We ran r²SCAN on tetragonal Ga$_3$Lu$_5$O [I4/mcm, no. 140] and found that its free-carrier plasma frequency is 1.19 eV, its root-mean-square Fermi velocity is 3.20 ×10⁵ m/s, its figure of merit ρ$_{0λ}$ is 128 ×10⁻¹⁶ Ω m², its lowest plasma frequency ω$_p$ is 1.10 eV, its plasma frequency along the direction where it is highest is 1.36 eV and its resistivity–mean free path product along the best axis is 96.5 ×10⁻¹⁶ Ω m².
We ran r²SCAN on orthorhombic C$_2$Nb$_2$Zr [Immm, no. 71] and found that its 44 component of the elastic stiffness tensor in Voigt notation is 84.3 GPa, its 55 component of the elastic stiffness tensor in Voigt notation is 158 GPa and its 66 component of the elastic stiffness tensor in Voigt notation is 131 GPa.